Simulation summary

Crystal & Space group & Method & Result \\
\hline
Al$_6$Co$_3$NiTi$_2$ & I4mm, #107 & MACE-MPA-0 (machine-learned potential) & G$_{VRH}$ 87.77 GPa; Young's modulus (Voigt–Reuss–Hill average) 223.2 GPa; frequency of the highest optical mode at Γ in the computed cell 354.1 1/cm; ΔH$_{mix}$ relative to TiNi$_2$Al$_3$ (P4/mmm) and TiCo$_2$Al$_3$ (P4/mmm) 3.307 meV per atom; ν (Hill average) 0.271; polycrystalline longitudinal elastic wave velocity v$_l$ 7.342 km s⁻¹ \\
TiVW & P3m1, #156 & MACE-MPA-0 (machine-learned potential) & G$_{VRH}$ 50.39 GPa; Young's modulus (Voigt–Reuss–Hill average) 138.0 GPa; elastic stiffness c11 230.8 GPa; elastic stiffness c12 140.7 GPa; elastic stiffness c13 146.4 GPa; elastic stiffness c33 264.2 GPa \\
Mg5CdIr4Ag2 & I4/mmm & SevenNet-0 (machine-learned potential) & G$_{VRH}$ 16.87 GPa; Young's modulus (Voigt–Reuss–Hill average) 48.10 GPa; frequency of the highest optical mode at Γ in the computed cell 300.0 1/cm; ΔH$_{mix}$ relative to Mg$_3$Ir$_2$Ag (P4/mmm) and Cd$_3$Ir$_2$Ag (P4/mmm) -12.62 meV per atom; ν (Hill average) 0.426; polycrystalline longitudinal elastic wave velocity v$_l$ 3.585 km s⁻¹ \\
AlIn$_3$Mg$_2$O$_8$ & R$\bar{3}$m, #166 & PET-OMAD-S (machine-learned potential) & G$_{VRH}$ 55.41 GPa; Young's modulus (Voigt–Reuss–Hill average) 147.4 GPa; elastic stiffness c11 229.9 GPa; elastic stiffness c12 109.3 GPa; elastic stiffness c13 103.0 GPa; elastic stiffness c33 211.6 GPa \\
ZnGa2SnN4 & I-4 & PET-OMAD-S (machine-learned potential) & G$_{VRH}$ 80.94 GPa; Young's modulus (Voigt–Reuss–Hill average) 207.9 GPa; elastic stiffness c11 227.2 GPa; elastic stiffness c12 130.6 GPa; elastic stiffness c13 127.5 GPa; elastic stiffness c33 221.0 GPa \\
Cu2ZnI4 & I-42m & PET-MAD-S 1.6 (machine-learned potential) & G$_{VRH}$ 12.43 GPa; Young's modulus (Voigt–Reuss–Hill average) 31.85 GPa; elastic stiffness c11 32.97 GPa; elastic stiffness c12 17.72 GPa; elastic stiffness c13 20.47 GPa; elastic stiffness c33 35.60 GPa \\
NbNi$_4$ & I4/m, #87 & MACE-MPA-0 (machine-learned potential) & G$_{VRH}$ 84.20 GPa; Young's modulus (Voigt–Reuss–Hill average) 222.5 GPa; elastic stiffness c11 291.0 GPa; elastic stiffness c12 153.7 GPa; elastic stiffness c13 172.1 GPa; elastic stiffness c33 293.6 GPa \\
Al$_3$AsPSb & C222$_1$, #20 & PET-OMat-S+D3(BJ) (machine-learned potential) & G$_{VRH}$ 37.26 GPa; Young's modulus (Voigt–Reuss–Hill average) 94.86 GPa; ν (Hill average) 0.273; theoretical Vickers hardness (H$_v$, empirical model) 5.626 GPa; polycrystalline longitudinal elastic wave velocity v$_l$ 5.756 km s⁻¹; polycrystalline shear wave velocity 3.216 km s⁻¹ \\